Computed values

4H-silicon carbide, Nb_Si, 4H, Si(k) site, q = +1, defect concentration 1×10²⁰ cm⁻³, free-carrier scattering neglected / r²SCAN + T-matrix and Boltzmann transport (remark: this method missed its lab check on dopants that give free carriers; the defect's scattering is probably a little low) / mean defect scattering rate of 2 THz phonons: 0.81 ns⁻¹ / mean defect scattering rate of 3 THz phonons: 6.7 ns⁻¹ / mean defect scattering rate of 4 THz phonons: 76 ns⁻¹ / mean defect scattering rate of 6 THz phonons: 270 ns⁻¹ / mean defect scattering rate of 8 THz phonons: 93 ns⁻¹ / mean defect scattering rate of 12 THz phonons: 72 ns⁻¹